r2SCAN meta-GGA gives CrVO4-type indium phosphate (temperature: 600 K) a cutoff frequency for 50% of the phonon heat transport of 65 cm^-1 and a cutoff frequency for 90% of the phonon heat transport of 194 cm^-1.
r²SCAN with spin–orbit coupling gives mobile holes (h⁺) in Ge1 O5 Sr1 Zr1 (C2/c) a Seebeck coefficient (1e+18 cm⁻³ doping, 900 K) of 771 μV K⁻¹, a Seebeck coefficient (1e+19 cm⁻³ doping, 900 K) of 572 μV K⁻¹, a Seebeck coefficient (1e+20 cm⁻³ doping, 900 K) of 374 μV K⁻¹ and a Seebeck coefficient (1e+21 cm⁻³ doping, 900 K) of 174 μV K⁻¹.